DFT results

Y2ScAlN4 (C2/m) / GGA-PBEsol / shortest interatomic distance: 2.174 angstrom
HgGaSbTe (R3m, No. 160), (11-20)-oriented surface, 11.1 Å thin film / r2SCAN+D3(BJ) / surface formation energy: 0.4 J/m^2
tantalum niobium chromium carbide (Ta3Nb2CrC6) (P3m1, No. 156), neutral Cr_Ta (site 2 of 3), supercell size: 48 atoms / mBEEF / average DOS within approximately ±0.4 eV of the Fermi level: 0.309 states/eV per atom / spin polarisation near the Fermi level: 3.06 % / total magnetization of the cell: 12.31 Bohr magnetons / largest atomic spin magnetic moment: 2.663 Bohr magnetons
MoIr intermetallic (P4/mmm, No. 123), (110)-oriented surface, 9.7 Å thin film / GGA-PBEsol / average DOS within approximately ±0.2 eV of the Fermi level: 0.973 states/eV per atom
AgCu2AuSn2 intermetallic (Cmcm, No. 63), (010)-oriented surface, 6.3 Å thin film / HISS (remark: doubtful: it includes the strain energy of another functional's geometry) / surface formation energy: 0.5 J/m^2
scandium silver vanadium oxide (ScAgV2O7) (C2, No. 5) / DD-RSH-CAM / theoretical widest DOS gap near the Fermi level E_F: 5.104 eV / theoretical energy gap between occupied and unoccupied states: 5.104 eV
titanium vanadium tungsten silicide (TiV2WSi8) (P2, No. 3), neutral v_V (10-fold site), supercell size: 36 atoms / HSE / average DOS within approximately ±0.4 eV of the Fermi level: 0.259 states/eV per atom
Ag2CdGeS4 (I-42m, No. 121), Mn_Ag, 1 in every 8 substituted / r²SCAN / cell length a: 5.651 angstrom / lattice parameter c: 11.56 angstrom / mean dopant-site bond length (CN = 4): 2.422 angstrom / ΔV_atom/V_atom: 0.233 %
Sc4ZrCu intermetallic (P4/mmm, No. 123) / r²SCAN / cell length a: 3.202 angstrom / lattice parameter c: 12.95 angstrom
Au2CuAg5 intermetallic (I4/mmm, No. 139) / AM05 (remark: doubtful: it includes the strain energy of another functional's geometry) / ΔE_f: 0.0 eV per atom
HfPd4In3 (I4/mmm), neutral Pd vacancy, 32-atom cell / r2SCAN+SOC / average DOS within approximately ±0.4 eV of the Fermi level: 0.316 states/eV per atom
uranium vanadium oxide (UV2O6) (P-31m, No. 162), neutral v_O, supercell size: 27 atoms / GGA-PBEsol / average outward displacement of the defect's nearest neighbors: 0.156 angstrom / maximum host-atom displacement Δr_max: 0.181 angstrom
Al3B2P4As (Cm, No. 8), In_Al (next to 1 As and 3 P), 1 in every 21 substituted / TM / theoretical widest DOS gap near the Fermi level E_F: 0.680 eV / theoretical energy gap between occupied and unoccupied states: 0.680 eV
Ti2W3C2N3 (P3m1, No. 156) / r²SCAN (remark: doubtful) / largest atomic spin magnetic moment: 0.533 Bohr magnetons
TiNb intermetallic (I4/mmm, No. 139), (110)-oriented surface, 8.2 Å thin film / HSE / theoretical bandgap: 0.0 eV
Na2ZnPH (P21/m, No. 11) / HSE / shortest interatomic distance: 1.744 angstrom